Calculated properties

| crystal | case | method | remark | result |
|---|---|---|---|---|
| substrate-free ZrO2 film with a thickness of 8 cation layers, cut parallel to the (011) plane of the polar Pca21 crystal | P ∥ c, 1 HF(ads) per face, 38 Å² cell | r2SCAN+rVV10 | the same calculation in HSE06 missed its lab check; it may have no barrier to the lower form; sensitive to the arrangement of H; only metastable; the k-mesh can miss a band edge | ionisation energy from the bulk band edge (polarisation's positive face) 7.03 eV; ionisation energy from the bulk band edge (polarisation's negative face) 8.83 eV |
| free-standing (210) slab of antipolar orthorhombic (Pbca) Hf0.5Zr0.5O2 with 3 cation layers | 10.0 x 5.2 x 5.1 Å reference cell for hkl, interleaved Hf and Zr planes, uncovered surfaces | one-shot HSE06 on r2SCAN+rVV10 orbitals and geometries | not checked against measurements; it may have no barrier to the lower form; only metastable; the k-mesh can miss a band edge | ionisation energy I (mean of top and bottom faces) 6.00 eV; depth of the conduction band minimum below the vacuum level, averaged over both faces 1.61 eV; calculated band gap (counting any surface states) 4.4 eV |
| substrate-free HfO2 film with a thickness of 6 cation layers, cut parallel to the (110) plane of the polar Pca21 crystal | without surface passivation, polar axis along [001] | r2SCAN+rVV10 | not checked against measurements; the k-mesh can miss a band edge | ionisation energy I (mean of top and bottom faces) 5.89 eV; depth of the conduction band minimum below the vacuum level, averaged over both faces 1.63 eV; calculated band gap (counting any surface states) 4.3 eV |
| free-standing (001)-oriented anatase TiO2 film (I41/amd, 6 cation layers thick) | 2×2 cell, with 1 × (O replaced by 2 F) on each face per 57 Å² cell | r2SCAN+rVV10 | the same calculation in HSE06 missed its lab check; the k-mesh can miss a band edge | ionisation energy from the bulk band edge (mean of both faces) 7.99 eV |